Calculated properties

| Crystal | Symmetry | Method | Remark | Result |
|---|---|---|---|---|
| cubic Pt2In2O7 | Fd-3m | r2SCAN meta-GGA | - | volume per atom 11.3 Å³/atom |
| tetragonal YRhGa3Ge | I4/mmm | r2SCAN meta-GGA | - | volume per atom 17.6 Å³/atom |
| orthorhombic TmCoGe | Pnma | r2SCAN meta-GGA | 4f moments left out | largest atom-resolved magnetic moment 1.17 μB; spontaneous magnetization 0.00 T; magnitude of the spin polarization at the Fermi level 0.00 %; energy of the lowest non-ferromagnetic order relative to the ferromagnetic state -63 meV per magnetic atom |
| BeZnGe2As4 | I-42m | Boltzmann equation in r2SCAN+rVV10 | without scattering by electrons | κph anisotropy ratio (max/min, 300 K, r2SCAN-BTE) 1.31; r2SCAN BTE phonon thermal conductivity κph in the direction of poorest heat conduction at room temperature 24.99 W/(m K); r²SCAN+rVV10 κl,avg at room temperature 30.2 W/(m K) |
| tetragonal FeNi15Zn4 | P4/mmm | r2SCAN meta-GGA | - | E_f -0.11 eV per atom |
| monoclinic MnFeSi2 | P21 | r2SCAN+DMFT at 600 K with a fixed double counting | - | relative change in ρ at one-tenth of the assumed scattering rate 55 % |
| rhombohedral CaGeTe2 | R-3m | r2SCAN+rVV10, quasi-harmonic to first order | - | mean linear thermal expansion coefficient at room temperature from r2SCAN 24.1 ppm/°C; Grüneisen γ (300 K, r²SCAN) 2.44; (∂P/∂T)_V at room temperature (r2SCAN) 3.33 MPa/K; coefficient of thermal expansion αa in the a direction at room temperature calculated with r2SCAN 31.3 ppm/°C; axial thermal expansivity along b at room temperature from r²SCAN 31.3 ppm/°C; thermal expansion coefficient along the c axis at room temperature calculated with r2SCAN 9.9 ppm/°C |
| Ca2BiVO6 | Cmc21 | r2SCAN meta-GGA | - | volume per atom 14.7 Å³/atom |
| rhombohedral BiScS3 | R3c | AMSET without the carriers' screening of phonons (r2SCAN's bands fitted to HSE06's, with spin-orbit coupling) | - | relative contribution of polar optical phonons to electron scattering in the pure crystal at room temperature 89 %; AMSET peak σS² along the most favourable axis divided by σS² along the least favourable axis at equal n-type doping and 300 K 2.0; AMSET-calculated best-axis power factor (PF) at room temperature, maximized over electron concentration 4.0 μW/(cm K²); n-type electrical conductivity from AMSET at a carrier density of 10¹⁹ cm⁻³ and T = 300 K 21 S/cm; electron mobility at n = 10¹⁹ cm⁻³ and 300 K (AMSET) 13 cm²/Vs |
| tetragonal Ti3Si2 | P4/mbm | r2SCAN, from the optical spectrum | - | intraband plasma frequency 3.49 eV |
| tetragonal La4TaN5 | I4 | r2SCAN, from the Fermi surface | - | ⟨ωp⟩ 3.33 eV |
| MgZrN2 | I41/amd | HSE06 hybrid DFT | - | computed smallest direct band-gap energy Eg,dir 1.61 eV; mass density 5.26 g/cm^3; E_compound − E_competing phases -105 meV/atom |